First-principles data

* indium(III) nitride, under uniaxial strain of +3% in the [1-100] direction, other dimensions fixed: r²SCAN energy relative to the unstrained structure 9.064 meV/atom, uniaxial stress (+ tensile, − compressive) 6.420 GPa
* ordered Mg0.75Cd0.25Te (P-43m), uniaxial strain ε = -1% along [111]: r²SCAN energy relative to the unstrained structure 0.555 meV/atom, uniaxial stress (+ tensile, − compressive) -0.490 GPa
* SrRu2O6 (P-31m), +0.75% shear strain between [1-100] and [0001]: LDA energy relative to the unstrained structure 0.106 meV/atom, shear stress σs 0.338 GPa
* zinc sulphide (P3m1), biaxially strained by -1% in the (10-10) plane: r²SCAN+D3(BJ)-ATM energy relative to the unstrained structure 1.727 meV/atom, direction-averaged in-plane stress σip (positive for tension) -1.443 GPa
* Be2CdZn2S5 (R3m), +2% biaxial strain in the (11-20) plane: PBEsol energy relative to the unstrained structure 6.884 meV/atom, direction-averaged in-plane stress σip (positive for tension) 2.996 GPa
* RbMgH2F (P4/mmm), +2.25% uniaxial strain along [110], other dimensions held: r²SCAN energy relative to the unstrained structure 1.938 meV/atom, uniaxial stress (+ tensile, − compressive) 1.970 GPa
* SrZrN2 (R-3m), +2.4% biaxial strain in the (0001) plane: vdW-DF2 energy relative to the unstrained structure 17.69 meV/atom, direction-averaged in-plane stress σip (positive for tension) 7.255 GPa
* K2HgSnSe4 (I-42m), +1.5% biaxial strain in the (001) plane: SG4 energy relative to the unstrained structure 1.608 meV/atom, direction-averaged in-plane stress σip (positive for tension) 0.634 GPa
* corundum-type gallium(III) oxide, uniaxial strain ε = +1.5% along [1-100]: GFN1-xTB (tight binding) energy relative to the unstrained structure 0.736 meV/atom, uniaxial stress (+ tensile, − compressive) 1.331 GPa
* ilmenite cadmium metastannate (R-3), uniaxial strain ε = -1.5% along [11-20]: LDA energy relative to the unstrained structure 1.570 meV/atom, uniaxial stress (+ tensile, − compressive) -2.599 GPa
* matlockite-type BaFCl (P4/nmm), +2.4% shear strain between [001] and [110]: r²SCAN energy relative to the unstrained structure 0.890 meV/atom, shear stress σs 0.508 GPa
* ReK2RbO4 (I-4), biaxially strained by +0.8% in the (001) plane: PBEsol energy relative to the unstrained structure 0.511 meV/atom, direction-averaged in-plane stress σip (positive for tension) 0.533 GPa
* 3R-cuprous aluminate, +1.5% biaxial (10-10) strain at constant perpendicular cell length: PBEsol energy relative to the unstrained structure 6.327 meV/atom, direction-averaged in-plane stress σip (positive for tension) 7.436 GPa
* trirutile Bi2MgO6, biaxially strained by +1% in the (001) plane: AM05 energy relative to the unstrained structure 1.379 meV/atom, direction-averaged in-plane stress σip (positive for tension) 1.963 GPa
* AlInPAs (P3m1), under uniaxial strain of -4.5% in the [1-100] direction, other dimensions fixed: PBEsol energy relative to the unstrained structure 19.22 meV/atom, uniaxial stress (+ tensile, − compressive) -5.680 GPa
* HfO2 (P42/nmc), -2.4% biaxial strain in the (100) plane: revTPSS energy relative to the unstrained structure 13.88 meV/atom, direction-averaged in-plane stress σip (positive for tension) -8.493 GPa
* SnTaBa2O6 (P4/mmm), uniaxial strain ε = -0.75% along [110]: MACE-MPA-0 (machine-learned potential) energy relative to the unstrained structure 0.494 meV/atom, uniaxial stress (+ tensile, − compressive) -1.407 GPa
* PbTe (P63/mmc), +1.6% uniaxial strain along [11-20], other dimensions held: MS2 energy relative to the unstrained structure 1.422 meV/atom, uniaxial stress (+ tensile, − compressive) 0.868 GPa
* Na2Li2SnO4 (C2/m), -1.5% uniaxial strain along [100]: PBEsol energy relative to the unstrained structure 0.903 meV/atom, uniaxial stress (+ tensile, − compressive) -1.561 GPa
* P2Se (P21/m), biaxially strained by +0.75% in the (001) plane: rVV10 energy relative to the unstrained structure 0.758 meV/atom, direction-averaged in-plane stress σip (positive for tension) 0.716 GPa
* Hg2Zn3Se4Te (R3m), -0.5% biaxial strain in the (0001) plane: PBEsol energy relative to the unstrained structure 0.392 meV/atom, direction-averaged in-plane stress σip (positive for tension) -0.479 GPa
* tantala (Cmmm), +2% biaxial (001) strain at constant perpendicular cell length: LDA energy relative to the unstrained structure 19.96 meV/atom, direction-averaged in-plane stress σip (positive for tension) 11.24 GPa
* PbS2 (I4/mcm), +2.4% uniaxial strain along [100]: r²SCAN energy relative to the unstrained structure 1.537 meV/atom, uniaxial stress (+ tensile, − compressive) 0.870 GPa
* hexagonal close-packed titanium, +3% shear, axes [11-20] and [1-100]: MEAM (force field) energy relative to the unstrained structure 2.220 meV/atom, shear stress σs 1.350 GPa